First-principles data

* 2×1-reconstructed Si(100) with both atoms of each dimer terminated by one H apiece, reaction SnCl4 → SnCl3* + Cl*, surface cell area 1.18 nm²: HSE06-D3(BJ)//r²SCAN+rVV10 (remark: not checked against measurements) reaction energy (from the separated reactants to the adsorbed products) -1.13 eV